r2SCAN gives an In atom (with a share of the trapped electrons; neighbours O at 2.05, 2.20 and 2.29 Å; H at 1.79 Å; nearest metal In at 2.85 Å; 1.79 Å from the defect) at an O vacancy holding one H (charge -1; as H on metal; the missing O was bonded to 3 In; nearest metals In at 1.9 Å, In at 1.9 Å, In at 2.0 Å, Zn at 2.9 Å and Ga at 3.5 Å) in a-InGaZnO4 (cooling rate 3 K/ps) (remark: a learned potential made the glass; metals trap two of the electrons, and in HSE06 such forms are almost never as stable as charge +1; includes a lasting rearrangement of the glass) a gain of s electrons in the atom's sphere (relative to the same atom without the defect) of 0.10.